Simulation summary

Compound, Space group, System, Method, Remark, Result
ZnSe, F-43m, "cleavage on the (111) plane, cut between atomic planes 2.45 Å apart, with Zn outermost on one side and Se on the other", DFT-r2SCAN, not checked against measurements, peak tensile stress in unrelaxed cleavage 13.7 GPa; separation δ at maximum traction 0.6 Å
PtSi, Pnma, "cleavage on the (100) plane, MnP-type structure, axes b < a < c, cut between atomic planes 0.81 Å apart, with Si outermost on both sides", PBEsol on rescaled r2SCAN geometries, "not checked against measurements; in r2SCAN the structure is unstable, or nearly so, even before it's strained; another cut of this plane is weaker", maximum traction under rigid separation (estimated at the r2SCAN peak-traction opening) 28.2 GPa
Fe (iron), No. 229, "decohesion at a (100) layer of silicon atoms substituting for iron, 3.22 Si atoms/nm² (1 per 4 primitive surface cells), charge-neutral supercell, cleaved between atomic layers 1.39 Å apart", r2SCAN+rVV10 on rescaled PBEsol geometries, not checked against measurements, maximum traction under rigid separation (estimated at the PBEsol peak-traction opening) 33.1 GPa
SiC, P63mc, "cleavage on the (0001) plane, 6H polytype, cut between atomic planes 1.89 Å apart, with Si outermost on one side and C on the other", DFT-r2SCAN, not checked against measurements, peak tensile stress in unrelaxed cleavage 57.5 GPa; separation δ at maximum traction 0.52 Å